According to SG4, AuIn₈Sc₂ (P4/mmm, #123) (remark: without LO-TO splitting) has a highest phonon wavenumber at q = 0 (without LO–TO splitting) of 182 cm⁻¹. According to DFT-LDA, HgP₄TeTl₄ (R3m, #160) (remark: without LO-TO splitting) has a highest phonon wavenumber at q = 0 (without LO–TO splitting) of 309 cm⁻¹. According to PET-OMAD-S (machine-learned potential), Al₆Hf₂Ta₃ (Cmmm, #65) (remark: without LO-TO splitting) has a highest phonon wavenumber at q = 0 (without LO–TO splitting) of 461 cm⁻¹. According to MACE-MPA-0 (machine-learned potential), Co₃Ga₂ (P4/mmm, #123) (remark: without LO-TO splitting) has a highest phonon wavenumber at q = 0 (without LO–TO splitting) of 230 cm⁻¹. At the MACE-MPA-0 (machine-learned potential) level, NRuZr₂ (Immm, #71) (remark: without LO-TO splitting) shows a highest phonon wavenumber at q = 0 (without LO–TO splitting) of 520 cm⁻¹. According to PET-OMat-S (machine-learned potential), Fe₉GaSc₂ (P4/mmm, #123) (remark: without LO-TO splitting) has a highest phonon wavenumber at q = 0 (without LO–TO splitting) of 298 cm⁻¹. At the DFT-LDA level, Hg₃S₄Sn (Pm-3m, #221) (remark: without LO-TO splitting) shows a highest phonon wavenumber at q = 0 (without LO–TO splitting) of 270 cm⁻¹. According to MACE-MPA-0 (machine-learned potential), Ba₂O₆SeZn (Fm-3m, #225) (remark: without LO-TO splitting) has a highest phonon wavenumber at q = 0 (without LO–TO splitting) of 558 cm⁻¹. At the PET-OMat-S (machine-learned potential) level, InPb₂Pd₉ (P-3m1, #164) (remark: without LO-TO splitting) shows a highest phonon wavenumber at q = 0 (without LO–TO splitting) of 175 cm⁻¹. According to MACE-MPA-0 (machine-learned potential), Cu₉GeHg₂ (P4/mmm, #123) (remark: without LO-TO splitting) has a highest phonon wavenumber at q = 0 (without LO–TO splitting) of 195 cm⁻¹. According to DFT (PBEsol), S₂Sc₂Te (Immm, #71) (remark: without LO-TO splitting) has a highest phonon wavenumber at q = 0 (without LO–TO splitting) of 331 cm⁻¹. At the PET-OMat-S (machine-learned potential) level, Cr₃Ge₅Se₂Te₆ (Cm, #8) (remark: without LO-TO splitting) shows a highest phonon wavenumber at q = 0 (without LO–TO splitting) of 195 cm⁻¹. According to EAM (force field), Fe₄Ni₅Pt (Amm2, #38) (remark: without LO-TO splitting) has a highest phonon wavenumber at q = 0 (without LO–TO splitting) of 300 cm⁻¹. At the HSE06 hybrid DFT level, Mo₃NbTi₂ (R-3m, #166) (remark: without LO-TO splitting) shows a highest phonon wavenumber at q = 0 (without LO–TO splitting) of 361 cm⁻¹. At the SevenNet-l3i5 (machine-learned potential) level, Rb2Sn2PBi (P3m1) (remark: without LO-TO splitting) shows a highest phonon wavenumber at q = 0 (without LO–TO splitting) of 248 cm⁻¹. According to LDA+U, KLaO₆Ti₂ (Fm-3m, #225) (remark: without LO-TO splitting) has a highest phonon wavenumber at q = 0 (without LO–TO splitting) of 859 cm⁻¹. At the MACE-MPA-0 (machine-learned potential) level, Hg₃Mg₃Se₅Te (P3m1, #156) (remark: without LO-TO splitting) shows a highest phonon wavenumber at q = 0 (without LO–TO splitting) of 275 cm⁻¹. According to PET-OMAD-S+D3(BJ) (machine-learned potential), tribromofluoromethane (Pnma, #62) (remark: without LO-TO splitting) has a highest phonon wavenumber at q = 0 (without LO–TO splitting) of 1049 cm⁻¹. According to rVV10, NbRh2Fe (P4/mmm) (remark: without LO-TO splitting) has a highest phonon wavenumber at q = 0 (without LO–TO splitting) of 216 cm⁻¹. According to DFT (PBEsol), NaSr2Ca2B3N6 (Fmmm) (remark: without LO-TO splitting) has a highest phonon wavenumber at q = 0 (without LO–TO splitting) of 1723 cm⁻¹. According to DFT (PBEsol), HfPbRb₂Se₄ (P2/m, #10) (remark: without LO-TO splitting) has a highest phonon wavenumber at q = 0 (without LO–TO splitting) of 180 cm⁻¹. At the DFT (PBEsol) level, Cd₂Mg₂S₃Te (R3m, #160) (remark: without LO-TO splitting) shows a highest phonon wavenumber at q = 0 (without LO–TO splitting) of 373 cm⁻¹. According to rigid-ion Morse (force field), BaCaO₈Sc₄ (F-43m, #216) (remark: without LO-TO splitting) has a highest phonon wavenumber at q = 0 (without LO–TO splitting) of 825 cm⁻¹. At the DFT (PBEsol) level, AgCo₂Ru₂ (I4mm, #107) (remark: without LO-TO splitting) shows a highest phonon wavenumber at q = 0 (without LO–TO splitting) of 278 cm⁻¹.